DFT results

r2SCAN+rVV10 predicts that amorphous 38.4SnO2-18.5Ga2O3-18.5In2O3-24.7ZnO (mol%) (remark: a learned potential made the glass) has a harmonic specific heat at 500 K of 0.478 J g⁻¹ K⁻¹ and a harmonic specific heat at 600 K of 0.493 J g⁻¹ K⁻¹.
r2SCAN+rVV10 predicts that amorphous 65.9SiO2-17.6La2O3-16.5TiO2 (mol%) (remark: a learned potential made the glass) has a harmonic specific heat at 500 K of 0.633 J g⁻¹ K⁻¹ and a harmonic specific heat at 600 K of 0.665 J g⁻¹ K⁻¹.